Computed values

Within PBE, the (11-20) facet of GaInPSb (space group R3m) (t_film = 6.4 Å) is found to have a surface formation energy of 0.33 J m⁻².

Pt₂TeSe₃ (space group P2/m) was studied in PBE+D3(BJ), where its DOS near EF (about ±0.4 eV) equals 0.293 states/eV per atom.